{"formula": "In6NP2As3", "sg": "P3m1", "case": "+1% biaxial strain in the (0001) plane", "xc": "r²SCAN+D3(BJ)-ATM", "strain energy per atom [meV/atom]": 2.079, "direction-averaged in-plane stress σip (positive for tension) [GPa]": 1.312}